Simulation summary

Within r2SCAN+rVV10, monoclinic BaPb2GeCl8 [P2/m, monoclinic] is found to have an n-type DOS effective mass of 3.8 m_0, a conduction band effective density of states Nc at room temperature of 1.8e+20 per cm³, an energy separation between the two lowest conduction bands of 0.07 eV, a hole effective mass mh* of 3.7 m_0, a mdh* of 6.7 m_0 and an effective density of states at the valence band edge at room temperature of 4.3e+20 per cm³.